DFT results

With HSE06 on r2SCAN geometries, we obtain for slip by 1/2[1-10] on the (111) plane in InSb [#216] (in the shuffle set, under 3% tensile strain along the plane's normal, counting the work against that constant stress) (remark: not checked against measurements; the cell has little or no gap) an unstable SFE with both in-plane and out-of-plane relaxation of 753 mJ/m².
With HSE06 on r2SCAN geometries, we obtain for slip by 1/2[1-10] on the (111) plane in GaAs [#216] (in the shuffle set, with 10×10²⁰ free electrons per cm³) (remark: not checked against measurements; the cell has little or no gap) an unstable SFE with both in-plane and out-of-plane relaxation of 870 mJ/m².
Calculations on slip by 1/2[1-10] on the (111) plane in GaSb [#216] (in the shuffle set, under 2% tensile biaxial strain in the plane) with r²SCAN (remark: not checked against measurements) yield a γ<sub>usf</sub> with in-plane atomic positions held fixed and relaxation along the plane normal of 1082 mJ/m², a position of the unstable stacking fault as a fraction of the slip vector (normal relaxation only) of 0.5 and an ideal shear strength (atoms relaxed only normal to the slip plane) of 8.34 GPa.
With r²SCAN, we obtain for slip by 1/3[-12-10] on the (10-11) plane in Ti [#194] (remark: not checked against measurements; this method probably overstates the magnetism) a γ<sub>usf</sub> with in-plane atomic positions held fixed and relaxation along the plane normal of 872 mJ/m², a position of the unstable stacking fault as a fraction of the slip vector (normal relaxation only) of 0.5 and an ideal shear strength (atoms relaxed only normal to the slip plane) of 10.36 GPa.